SiO2 on 4H-SiC(11-20), O atom (bonded to 3 Si at 1.76 to 1.86 Å; 3.6 Å from the defect's centre; 3.5 Å into the amorphous SiO2 from the interface) at an O vacancy (charge +2; 2.0 Å into the amorphous SiO2 from the interface) in a stack; r2SCAN ΔSCF on HSE06 geometries (remark: atoms' shifts narrowly missed their lab check; one small model of the interface; atoms move off their sites); O 1s core-level shift with respect to the mean binding energy in the interior of a-SiO₂ without the defect 2.81 eV
wurtzite AlN in P63mc, interstitial Co, charge -1, no free-carrier scattering, 1e20 defects/cm³; HSE06 (partly with r2SCAN force constants) + T-matrix and Boltzmann transport (remark: the same calculation in r2SCAN missed its lab check on dopants that give free carriers; the defect's scattering is probably a little low; from a small supercell, whose images affect the defect strongly); mode-averaged phonon-defect scattering rate at 2 THz with only the interatomic force constants (IFCs) perturbed 0.20 ns⁻¹; mode-averaged phonon-defect scattering rate at 3 THz with only the interatomic force constants (IFCs) perturbed 1.2 ns⁻¹; mode-averaged phonon-defect scattering rate at 4 THz with only the interatomic force constants (IFCs) perturbed 4.3 ns⁻¹; mode-averaged phonon-defect scattering rate at 6 THz with only the interatomic force constants (IFCs) perturbed 41 ns⁻¹; mode-averaged phonon-defect scattering rate at 8 THz with only the interatomic force constants (IFCs) perturbed 150 ns⁻¹; mode-averaged phonon-defect scattering rate at 12 THz with only the interatomic force constants (IFCs) perturbed 180 ns⁻¹
beta-gallium(III) oxide in C2/m, vacant O site paired with a Ti-for-Ga substitution (VO–TiGa), 6 O around the Ga site (mean 2.00 Å) and 4 Ga around the O site (mean 2.01 Å), M = 0 μ_B for charge +3, 1 μ_B for charge +2; DFT (r2SCAN) (remark: one charge is never the lowest (negative U); the pair isn't bound at some charges; the host also self-traps holes; such values missed their lab check); luminescence band width at 0 K for capture of a hole by the defect with charge +2 0.55 eV
AlClF* → AlF* + Cl* on the Al-terminated NiAl(100) surface; optB88-vdW//rev-vdW-DF2 (remark: this method puts whole depositions too far uphill); reaction energy with each species adsorbed separately -0.44 eV
Al vacancy near the interface of a SiO₂ layer on the polar faces of Al₀.₂₅Ga₀.₇₅N, at 5.9 Å into Al₀.₂₅Ga₀.₇₅N off interface 1, the Al₀.₂₅Ga₀.₇₅N (0001) metal-polar face bordering SiO₂, with bonds to 4 N; hybrid DFT (HSE06) (remark: one site in one model; the defect moves or rebonds away from this site; not converged with the cell's size; an unsure charge correction; a broken-symmetry spin state; this method missed its lab check; includes rebonding); offset ΔQ of the potential energy minima in the configuration coordinate diagram, +3/0 12.5 amu^½ Å
zinc telluride, C-for-Zn substitution (CZn), with 1 × 10²⁰ cm⁻³ of charge-neutral defects; r2SCAN + T-matrix and Boltzmann transport (remark: this method missed its lab check); lattice thermal conductivity at 300 K with a boundary scattering length of 20 nm 2.46 W m-1 K-1; lattice thermal conductivity at 300 K with a boundary scattering length of 100 nm 4.58 W m-1 K-1; lattice thermal conductivity at 300 K with a boundary scattering length of 1000 nm 7.78 W m-1 K-1
clean h-La₂O₃(0001), reaction La* + SiF4(g) → [1 Si in La's place, with 1 F adsorbed]* + LaF3(g) at a top La atom (originally bonded to 6 O), periodic surface cell, 1.20 nm² in area; RPBE//r2SCAN+rVV10 (remark: not checked against measurements); reaction energy ΔE of the surface conversion 0.01 eV
amorphous indium gallium zinc oxide with an atomic ratio of In:Ga:Zn = 2:3:1, O atom (bonded to 1 In and 2 Ga; 3.59 Å from the defect) at an O vacancy with one H 2.1 Å away (charge -1; as H on metal; the missing O was bonded to 1 In and 2 Ga; the metals nearest to the vacant site are Ga at 1.6 Å, Ga at 1.6 Å, In at 2.3 Å, Ga at 3.5 Å and Ga at 3.8 Å); DFT (r2SCAN) (remark: not checked against measurements; a learned potential made the glass; metals trap two of the electrons, and in HSE06 such forms are almost never as stable as charge +1; without the cell's charged background, about 0.2 eV higher per unit of positive charge; with the core hole its sign may differ); initial-state O 1s core-level shift (CLS) from the mean O binding energy in the defect-free film -0.24 eV; O 1s BE shift (initial state only, same atom, defective minus pristine) -0.01 eV
HZO in Pc, C-for-O substitution (CO), on the O site with 2 Hf + 2 Zr neighbours at a mean 2.19 Å, and after electron capture on the O site with 2 Hf + 2 Zr neighbours at a mean 2.19 Å, net spin 0 μB at charge +4 and 1 μB at charge +3, metastable at charge +3; hybrid DFT (HSE06) (remark: it has rearranged away from the named sites; such values missed their lab check); E(q = +4, R_eq of q = +3) − E(q = +4, R_eq of q = +4) 1.32 eV; Huang–Rhys factor on the q = +4 potential energy surface, starting from the q = +3 structure 51; ħΩ (charge +4, +4/+3 configuration coordinate) 22 meV; ħΩ (charge +3, +4/+3 configuration coordinate) 21 meV
amorphous Ga-Zn-O with Ga:Zn = 1:1, O atom (bonded to 1 Ga and 2 Zn; 3.27 Å from the defect) at interstitial H (charge -1; as a hydroxyl; nearest metals Ga at 2.4 Å, Zn at 2.5 Å, Zn at 2.5 Å, Ga at 2.8 Å and Ga at 3.0 Å); HSE06 on r2SCAN geometries (remark: such values missed their lab check; a learned potential made the glass; metals trap two of the electrons; the sign means little, as η is near 1); ¹⁷O quadrupole coupling constant (C_Q) -4.32 MHz
amorphous In-Zn oxide (In:Zn = 1:3), O atom (bonded to 3 Zn; to 4 Zn without the defect; 1.91 Å from the defect) at interstitial H (charge +1; as a hydroxyl; nearest metals Zn at 2.4 Å, Zn at 2.4 Å, Zn at 2.6 Å, In at 2.6 Å and In at 2.9 Å); HSE06 on r2SCAN geometries (remark: such values missed their lab check; a learned potential made the glass; the sign means little, as η is near 1); ¹⁷O quadrupole coupling constant (C_Q) 1.39 MHz
interstitial Ru in amorphous WO₃, q = +3, mean over supercells; DFT (r2SCAN) (remark: a learned potential made the glass); Bader charge of Ru at the transition state of migration 1.50 e; net spin moment at the transition state of migration 3 Bohr magnetons; shortest interatomic distance to Ru at the migration transition state 1.73 Å; distortion energy of the amorphous matrix at the saddle point for migration 5.54 eV
In₂O₃ with an amorphous structure, In atom (bonded to 5 O; 2.68 Å from the defect) at interstitial H (charge +1; as a hydroxyl; nearest metals In at 2.6 Å, In at 2.7 Å, In at 2.8 Å, In at 2.9 Å and In at 2.9 Å); DFT (r2SCAN) (remark: not checked against measurements; a learned potential made the glass; without the cell's charged background, about 0.2 eV higher per unit of positive charge; with the core hole its sign may differ); initial-state In 1s core-level shift (CLS) from the mean In binding energy in the defect-free film -0.15 eV; In 1s BE shift (initial state only, same atom, defective minus pristine) 0.29 eV
bilayer of GaSe-type GaInSe2 (Se-In-Ga-Se from the bottom) on GaSe-type GaInSe2 (Se-Ga-In-Se from the bottom) in AbbA BccB stacking, stacking written from the bottom layer up, anion sites capitalized; rev-vdW-DF2 (remark: not checked against measurements); potential step (top vacuum minus bottom vacuum) -12.7 mV; interlayer C-mode frequency (rigid-layer approximation) 12.5 cm^-1; interlayer breathing mode of rigid layers 23.8 cm^-1; electrostatic potential offset Δφ of the upper layer relative to the lower (averaged over atomic positions) -13.2 mV
unmodified ZrO₂(1̄11) in the monoclinic phase, ordered monolayer of the thiol C11H25NS (R-SH → RS* + H*, R = 11-aminoundecyl, H* on a surface anion); rev-vdW-DF2 (remark: this kind of calculation missed its lab check; at one density or more, protons moved, so the layer isn't quite the equation's product); optimal packing density in terms of energy per molecule, comparing 2.25 and 4.51 2.25 molecules/nm²
amorphous indium gallium zinc oxide with an atomic ratio of In:Ga:Zn = 1:3:6, Zn atom (bonded to 4 O at 1.94 to 2.03 Å), no defects, quench #5; HSE06 on r2SCAN geometries (remark: such values missed their lab check; a learned potential made the glass); ⁶⁷Zn quadrupole coupling constant (C_Q) -22.1 MHz